DFT results

compound  symmetry  case  theory  remark  harmonic wavenumber [cm-1]
α-quartz SiO2(0001) with 9.7 geminal silanols per nm²  -  gain peak (mostly the O-H stretch of hydrogen-bonded OH bonded to Si; the higher in wavenumber of 2 such) in the infrared difference spectrum (after less before, reacting groups only, field normal to the surface, 20 cm-1 line width) of the step O-H* + SiMe3(NMe2) → O-SiMe3* + HNMe2, 1.4 nm² cell  r2SCAN+rVV10  such values missed their lab check in r2SCAN+rVV10; the product may have lower forms  3511
AlN (aluminum nitride)  -  nearest-neighbor C_N–Sc_Al pair, charge +3, C1 symmetry, local vibrational mode: the only one, mainly a stretch of N-C  HSE06 at r2SCAN's lattice  -  1239
uncovered (111) face of iridium  -  band of the rock of CH3 bonded to C (mixed with the wag of CH2 bonded to C and Zn; the 2nd highest in wavenumber of 3 such; one mode per cell) at the reacting site before the step ZnEt* → Zn* + Et* (earlier: ZnEt2 dissociates at its bond to Et), supercell cross-section 1.0 nm²  rev-vdW-DF2  such values missed their lab check in r2SCAN+rVV10  1105
HfO2  Pca21  N on O's site next to Ti on Hf's site, charge +3, at a 3-fold site of O, C1 symmetry, local vibrational mode: the only one  RPBE at r2SCAN's lattice  its lab check passed, but had no case like this; the structure may be metastable in r2SCAN  921